PrTeCl (P4/nmm); r2SCAN+rVV10; electron density of states mass 0.42 m_e; effective density of conduction states at 300 K 6.8e+18 per cm³; distance to the next conduction band 1.37 eV; hole mass 0.42 m_e; hole density of states mass 1.1 m_e; effective density of valence states at 300 K 2.9e+19 per cm³
NaLi2PaS4 (P2/m); r2SCAN meta-GGA; electron density of states mass 13 m_e; effective density of conduction states at 300 K 1.1e+21 per cm³; distance to the next conduction band 0.10 eV; hole mass 1.4 m_e; hole density of states mass 4.2 m_e; effective density of valence states at 300 K 2.2e+20 per cm³
Ag2PdCl2F2 (Cmce); r2SCAN meta-GGA; electron density of states mass 4.0 m_e; effective density of conduction states at 300 K 2e+20 per cm³; distance to the next conduction band 0.00 eV; hole mass 1.0 m_e; hole density of states mass 1.1 m_e; effective density of valence states at 300 K 3e+19 per cm³
KLiZnH4 (P6_3); r2SCAN meta-GGA; electron density of states mass 5.2 m_e; effective density of conduction states at 300 K 2.9e+20 per cm³; distance to the next conduction band 0.31 eV; hole mass 2.5 m_e; hole density of states mass 5.0 m_e; effective density of valence states at 300 K 2.8e+20 per cm³